Calculated properties

Formula  Space group  Method  Index of refraction along b at a wavelength of 589 nm  Refractive index n for 589 nm light polarised almost normal to the a–b plane  n(589 nm) at 4° from the a axis
Na2NiRh2Se6  C2/m  r2SCAN shifted to the HSE06 gap  2.98  2.65  3.56